Simulation summary

InHgBi2P2 [Pm] / HSE06 / E_form 0.14 eV/atom
LiGeN [P6_3mc] / SevenNet-l3i5 (machine-learned potential) / E_form -0.33 eV/atom
SrAlInSnO6 [R3] / HSE06 / E_form -2.28 eV/atom
Y2GeS [I-42d] / HSE06 / E_form -1.14 eV/atom
PtAgCu2 [P4mm] / optB86b-vdW / E_form -0.02 eV/atom
CrPt2Ni2 [C2/m] / PBEsol (remark: not the ground state) / E_form -0.13 eV/atom
Ni3Al2Si [P4/mmm] / r²SCAN / E_form -0.58 eV/atom
Pb2Si3 [R-3m] / HSE06 (remark: doubtful: it includes the strain energy of another functional's geometry) / E_form 0.39 eV/atom
TiVC2 [R3m] / RPA@r2SCAN / E_form -0.50 eV/atom
Sr6SnSiO2 [Fm-3m] / PBEsol+D3(BJ) / E_form -1.71 eV/atom
AgCaYF6 [P3] / HSE06 / E_form -3.53 eV/atom
LiVOsGe [F-43m] / SCAN / E_form -0.46 eV/atom